Within DFT (r2SCAN), Cs4AgHgO4 [Cmmm] is found to have a volume of 27.7 Å³ per atom.

CsHgF3 [P4/mmm] was studied in hybrid DFT (HSE06), where its calculated band gap equals 3.86 eV.

NaIn2GaF6 [Fm-3m, cubic] was studied in DFT (r2SCAN), where its net magnetic moment equals 0.00 μB per atom.

LiV2O5 [Cmc21, orthorhombic] was studied in r2SCAN+U+rVV10 (remark: the magnetic order is undecided), where its largest atomic moment equals 0.62 μB and its magnetisation equals 0.12 T.